First-principles data

Crystal	Space group	System	Method	Result
ScInSiGeO$_{7}$	P1, triclinic	neutral hydrogen interstitial, 33-site supercell, all Δμ = 0 relative to the elemental phases	PET-OMat-S (machine-learned potential)	energy of formation 0.38 eV
Bi$_{2}$Sb$_{2}$Se$_{3}$S$_{3}$	Pm, monoclinic	-	PBE+D3(BJ)	ρ 6.387 g/cm3; average nearest-neighbor distance 2.779 Å; a-axis lattice constant 6.962 Å; b 4.013 Å; unit-cell edge length c 9.546 Å; angle between the a and c axes of the conventional cell 104.2 deg